Simulation summary

At the r²SCAN level, TiCoNiSi (titanium cobalt nickel silicide) [#216] shows an E<sub>f</sub> of -0.60 eV atom⁻¹. At the r²SCAN level, Rb<sub>2</sub>KPb<sub>2</sub>F<sub>7</sub> (rubidium potassium lead fluoride) [#12] shows an E<sub>f</sub> of -2.67 eV atom⁻¹. At the r²SCAN level, Sc<sub>2</sub>Zr<sub>4</sub>Al<sub>3</sub>N<sub>3</sub> (scandium zirconium aluminum nitride) [#15] shows an E<sub>f</sub> of -1.22 eV atom⁻¹. According to r²SCAN, CeMnAl<sub>2</sub> intermetallic [#63] has an E<sub>f</sub> of -0.36 eV atom⁻¹. According to r²SCAN, Mo<sub>2</sub>Sb<sub>3</sub> (molybdenum antimonide) [#12] has an E<sub>f</sub> of 0.01 eV atom⁻¹. At the r²SCAN level, CuAuGa<sub>4</sub> intermetallic [#123] shows an E<sub>f</sub> of -0.16 eV atom⁻¹. According to r²SCAN, MnCo<sub>4</sub>Sn<sub>6</sub> intermetallic [#8] has an E<sub>f</sub> of 0.08 eV atom⁻¹. At the r2SCAN+rVV10 level, Zn3I2Cl4 [P-4m2] shows an E<sub>f</sub> of -1.14 eV atom⁻¹. At the r²SCAN level, RbH<sub>3</sub>Cl<sub>4</sub> [#167] shows an E<sub>f</sub> of -1.03 eV atom⁻¹. According to r²SCAN, Na<sub>3</sub>Sm<sub>2</sub>BiS<sub>6</sub> (sodium samarium bismuth sulfide) [#12] has an E<sub>f</sub> of -1.70 eV atom⁻¹. At the r²SCAN level, Er2Ni3Si5 [Ibam] shows an E<sub>f</sub> of -0.81 eV atom⁻¹. At the r²SCAN level, V2MnIr [F-43m] shows an E<sub>f</sub> of -0.50 eV atom⁻¹. According to r2SCAN+U, PbCu<sub>4</sub>(SeO<sub>3</sub>)<sub>4</sub>Br<sub>2</sub> [#15] has an E<sub>f</sub> of -0.91 eV atom⁻¹. At the r²SCAN level, Sc<sub>4</sub>Ta<sub>2</sub>Ga<sub>3</sub>N<sub>3</sub> (scandium tantalum gallium nitride) [#15] shows an E<sub>f</sub> of -1.22 eV atom⁻¹. At the r²SCAN level, Tl<sub>2</sub>YNpO<sub>6</sub> (thallium yttrium neptunium oxide) [#225] shows an E<sub>f</sub> of -2.43 eV atom⁻¹. At the r²SCAN level, La<sub>6</sub>RuIn<sub>2</sub> intermetallic [#189] shows an E<sub>f</sub> of -0.41 eV atom⁻¹.